Computed values

Compound & Space group & Case & Functional & Remark & Effective mass of electrons [m_e] \\
\hline
C16H14IN3S2 & P1 & - & r²SCAN+D3(BJ) & - & 3.76 \\
Sc$_{2}$GeO$_{5}$ & C2/c & under uniaxial strain of -1% in the [010] direction & PBEsol & - & 0.84 \\
rubidium magnesium copper telluride RbMgCuTe$_{2}$ & I$\bar{4}$m2 & - & HSE06 & - & 0.19 \\
zirconium sulfide ZrS$_{2}$ & P6$_{3}$mc & under biaxial strain of +1% in the (0001) plane, other dimensions fixed & LDA & doubtful: differences from other cells or methods may come from unequal k-meshes, smearings or other settings & 0.76 \\